Computed values

At the PET-MAD-S 1.6 (machine-learned potential) level, Ge2Nb2Ta [P4/mbm] shows an average volume per atom of 16.6 Å^3/atom.
According to r²SCAN, BaCaCuZn4Ge3 [P-4m2] (2 + 2 superlattice) has an average volume per atom of 19.7 Å^3/atom.
At the SevenNet-l3i5 (machine-learned potential) level, GeMoSiTaTi2 [P4mm] (1 + 1 superlattice) shows an average volume per atom of 15.5 Å^3/atom.
According to HSE12s, Al3Ga3Ir2Rh4 [Pmmm] (1 + 1 superlattice) has an average volume per atom of 13.2 Å^3/atom.